1. clean Ru(0001), surface Ru atom (bonded to 9 Ru, and to O and C of the adsorbate; level with the adsorbate-free surface's top heavy atom; one of 2 alike) beside the adsorbed product of the step W(CO)5* → W(CO)4* + CO* (earlier: W(CO)6 dissociates at its bond to CO), adsorbed at a surface density of 0.99 × 10¹⁴ per cm²: RPBE ΔSCF on r²SCAN+rVV10 geometries (remark: its lab check passed, but had no case like this; the product may have lower forms) Ru 3d5/2 binding energy (referenced to the Fermi level, calibrated to one measured line) 279.81 eV, ΔBE(Ru 3d5/2) vs. the substrate peak -0.18 eV